Computed values

## Si, Rh at an interstitial site, charge 0, spin 1/2, about C2v symmetry, nucleus: Si with 4 Si at 2.35 to 2.36 Å, 4.44 Å from the atom with the most spin, mean of 4 alike
HSE06 results
remark: sensitive to the k-mesh; the isotropic part lacks core polarization
principal ²⁹Si hyperfine value (smallest in size): -10.6 MHz
principal ²⁹Si hyperfine value (middle in size): -11.2 MHz
principal ²⁹Si hyperfine value (largest in size): -16.3 MHz

## 4H-SiC, C self-interstitial adjacent to O at an interstitial site, 4H polytype, charge +1, spin 1/2, about Cs symmetry, nucleus: Si with 3 C at 1.72 to 1.79 Å and 1 O at 1.74 Å, 1.72 Å from the atom with the most spin
HSE06 results
remark: the isotropic part lacks core polarization
principal ²⁹Si hyperfine value (smallest in size): 33.6 MHz
principal ²⁹Si hyperfine value (middle in size): 34.4 MHz
principal ²⁹Si hyperfine value (largest in size): 37.3 MHz